Calculated properties

## AgInGeO4 in I-4, neutral O interstitial, 28-atom cell, from the pure elements
MACE-MPA-0 (machine-learned potential) results
formation energy E_f: 0.98 eV

## Pt3In8Ga in Pm-3m, (111) surface, 11.1 Å film
GGA-PBEsol results
work function Φ: 4.14 eV

## MnCuGa in P63/mmc
HSE results
net spin moment: 1.33 μB/atom

## LaYPt2 in Amm2, (110) surface, 10.2 Å film
PET-OMat-S (machine-learned potential) results
specific surface energy: 0.79 J/m²

## Mg4Mo3WN8 in Imm2
SevenNet-0 (machine-learned potential) results
arithmetic mean of the Voigt and Reuss shear moduli: 89.56 GPa
modulus of elasticity (Hill average): 243.4 GPa
maximum zone-centre phonon frequency ω_max of the modelled cell: 786.8 1/cm
energy of mixing ΔE_mix (reference states: MgMoN₂ and MgWN₂, both in space group P63/mmc): -0.902 meV atom⁻¹
ν_VRH: 0.359
polycrystalline longitudinal sound velocity: 7.542 km s⁻¹

## Y5Nb2O12 in C2/m
SOGGA results
remark: doubtful: it includes the strain energy of another functional's geometry
formation enthalpy: -3.35 eV/atom

## Zr₂Pd₉Al in P4/mmm, #123, scandium substitutional on zirconium, site fraction 1/4
r²SCAN results
ΔE_sub: -0.05 eV

## SrBiAs in C2/c, #15, barium substitutional on strontium, site fraction 1/10
GGA-PBEsol results
ΔE_sub: -0.13 eV